Calculations on a (11-20) slab of gold antimonide Au3Sb2 in #166 (5.9 Å film) with DFT (LDA) yield an electron work function of 4.75 eV.
With DFT-PBEsol, we obtain for a (100) slab of Mg-In-Ga compound Mg5In2Ga in #139 (8.9 Å film) an electron work function of 3.88 eV.
With hybrid DFT (HSE06), we obtain for a film, in (10-10) orientation, of Ca-Pd-In-Sn compound Ca2Pd4InSn (about 8 Å thick, with Sr for the outermost Ca) an electron work function of 3.10 eV.
With hybrid DFT (HSE06), we obtain for Sc4BBrCl4 (010) in #12 (5.3 Å film) an electron work function of 2.47 eV.
Calculations on In2Hf4BN (10-10) in #164 (14.4 Å film) with HISS yield an electron work function of 3.76 eV.
With DFT (r2SCAN), we obtain for a (10-10) slab of Mg-Rh-Pd compound Mg6Rh2Pd in #164 (7.8 Å film) an electron work function of 3.82 eV.
Calculations on the (10-10) surface of W2Fe3P in P63/mmc (8.2 Å film) with hybrid DFT (HSE06) yield an electron work function of 4.64 eV.
Calculations on a (010) slab of cesium bismuth nitride CsBiN in #12 (8.1 Å film) with HSE12s+SOC yield an electron work function of 2.21 eV.